Task: estimate the DFT (r2SCAN) result for tetragonal Hf₂TiPtN (#123).
Answer: N(EF) with SOC 0.52 per eV per atom and SOC-corrected cohesive energy 6.61 eV atom⁻¹